[HISS] B4CO4, (110) surface slab, about 12 Å thick (on the ordered crystal's own axes), with S for the outermost O: calculated smallest direct gap = 4.234 eV
[HSE06 hybrid DFT] Ba3PdSn3 (P-1), neutral interstitial H, 28-atom cell, from the pure elements (remark: doubtful: it includes the strain energy of another functional's geometry): formation energy = -0.21 eV
[r2SCAN meta-GGA] Y3AlO (Pm-3m), substitutional La impurity at the Y site, 1 in 24: lattice constant a = 4.734 Å, mean distance from the doped site to its 2 nearest neighbours = 2.509 Å, change in volume per atom = 0.943 %
[SCAN+rVV10] B8N3P4As (Pmm2), Ge substituting for B (site 1 of 6), 1 in 32 (remark: doubtful: it includes the strain energy of another functional's geometry): substitution energy = 2.90 eV
[N12] ScAg2Zn (P4mm), (110) surface, 11.7 Å film: work function = 3.64 eV
[HSE06 hybrid DFT] Au5SiSb (P4/mmm), neutral Sb self-interstitial, 28-atom cell: density of states within about 0.4 eV of the Fermi level = 0.252 states/eV per atom
[EV93] BeHg3S4 (I-42m), Ag substituting for Hg (site 1 of 2), 1 in 24 (remark: doubtful: the moment doesn't fit the electron count, so bands are partly filled on this k-mesh): net spin moment of the cell = 0.894 μB, largest spin moment on one atom = 0.148 μB
[DFT-LDA] YAuSi (P63mc), (11-20)-oriented surface, 10.6 Å film: density of states within about 0.2 eV of the Fermi level = 0.384 states/eV per atom